Zr substituting for Nb (8-fold site) in Nb3Ru4In [R-3m] (1 in 12) was studied in MS1, where its DOS near EF (about ±0.4 eV) equals 0.961 states/eV per atom.